Computed values

[HSE06] W2SeTe3 (space group P-3m1), arsenic dopant on a selenium site (As_Se), on 1 of 8 sublattice sites: calculated energy gap between occupied and unoccupied states = 0.000 eV
[PBEsol] In6AlAs6Sb (space group R3m): G_H = 26.00 GPa, polycrystalline Young's modulus (Hill) = 67.38 GPa, single-crystal elastic constant C11 = 93.58 GPa, single-crystal elastic constant C12 = 38.26 GPa, single-crystal elastic constant C13 = 31.76 GPa
[PBEsol] La2Ni2O5 (space group C2/c), Cl substituting for O (4-fold site), 1 in 20 (remark: doubtful: the moment doesn't fit the electron count, so bands are partly filled on this k-mesh): near-Fermi-level density of states (DOS, window half-width ≈ 0.4 eV) = 0.268 states/eV per atom, spin polarisation of the electronic states near the Fermi level = -40.23 %, total spin magnetic moment of the cell = 4.763 μB, maximum local spin moment = 0.942 μB
[HSE06] Mn4AuSiC2 (space group P-6m2), neutral antisite silicon on the manganese sublattice (Si_Mn) (site 1 of 2), 32-atom cell, μ_i = μ_i(pure element) (remark: doubtful: it includes the strain energy of another functional's geometry): defect formation energy = 1.4 eV
[r²SCAN] Pt4InP (space group P4/mmm), neutral platinum monovacancy (V_Pt), cell size N_atoms = 24: near-Fermi-level density of states (DOS, window half-width ≈ 0.4 eV) = 0.325 states/eV per atom
[PET-MAD-S 1.6 (machine-learned potential)] Ti2NbRu6Al3 (space group C2/m), neutral Ru vacancy (next to 4 Al, 2 Nb and 2 Ti), 24-atom cell, from the pure elements: defect formation energy = 2.4 eV
[r²SCAN] Y3GeTe2 (space group C2/m), (010) face, d_slab = 6.3 Å: work function φ = 3.4 eV
[HSE12s] MnRu2RhGa2 (space group C2/m) (remark: not the ground state): magnetic moment = 0.6 μB per atom
[optB88-vdW] Zr6PdTe2 (space group P31m), neutral antisite palladium on the zirconium sublattice (Pd_Zr) (12-fold site), cell size N_atoms = 27: near-Fermi-level density of states (DOS, window half-width ≈ 0.4 eV) = 0.748 states/eV per atom
[r²SCAN] Th2N2Se (space group P-3m1), (11-20) face, d_slab = 8.0 Å: CBM depth below vacuum = 2.1 eV
[PBEsol] Sr2Ti2AsSbOF2 (space group I4mm): near-Fermi-level density of states (DOS, window half-width ≈ 0.4 eV) = 0.380 states/eV per atom
[HISS+SOC] RhIn2S4 (space group Imma), chlorine dopant on a sulfur site (Cl_S) (next to 3 In and 1 Rh), on 1 of 16 sublattice sites: near-Fermi-level density of states (DOS, window half-width ≈ 0.4 eV) = 0.196 states/eV per atom
[HSE06] GaAl6P2As5 (space group R3m), Si substituting for Al (site 6 of 6), 1 in 18: calculated energy gap between occupied and unoccupied states = 0.000 eV
[PBEsol] AuGaTe2 (space group I-42d): heat of formation = -0.2 eV/atom
[PET-OMAD-S (machine-learned potential)] Mg5Zr2Ta2 (space group Immm): G_H = 31.28 GPa, polycrystalline Young's modulus (Hill) = 79.92 GPa, maximum zone-centre phonon frequency ω_max of the modelled cell = 243.6 cm⁻¹, formation energy referenced to the I4/mmm phases of Mg5Zr4 and Mg5Ta4 = 9.029 meV per atom, VRH Poisson's ratio = 0.278, v_L (polycrystal) = 4.158 km s⁻¹
[r²SCAN] cubic Laves phase YbCo2, neutral cobalt monovacancy (V_Co), Co-rich environment, 24 atoms per supercell (remark: doubtful: it includes the strain energy of another functional's geometry): defect formation energy = 1.6 eV